{"compound": "α-GeTe", "space_group": "R3m", "system": "Cr_{i}", "method": "HSE", "distance from the Cr atom to its nearest neighbour, Te (charge +2) [Å]": 2.72, "distance from the Cr atom to its nearest neighbour, Te (charge +1) [Å]": 2.73, "distance from the Cr atom to its nearest neighbour, Te (charge 0) [Å]": 2.73}
{"compound": "tellurantimony (Sb2Te3)", "system": "Cr_{i}", "method": "HSE", "distance from the Cr atom to its nearest neighbour, Te (charge +2) [Å]": 2.83, "distance from the Cr atom to its nearest neighbour, Te (charge +1) [Å]": 2.88}